Compound, Symmetry, Method, Formation energy from the elements [eV atom⁻¹]
Pt4Au, #12, PBEsol, 0.03